Calculated properties

- HfNbO4 (P-4m2), neutral niobium vacancy, 24 atoms per supercell, pure elements as reference: DFT-PBE ΔE$_f$ 1.95 eV
- alpha-PbO2-type SnO$_2$, substitutional Sb on the Sn site (SbSn), sublattice concentration 1/8: MACE-MPA-0 (machine-learned potential) substitution energy 0.95 eV